DFT results

Q: What does r2SCAN meta-GGA give for Fe3Co2Ni7 in P2/m?
A: The mean Fe–neighbor distance (12 nearest neighbors) is 2.487 Å.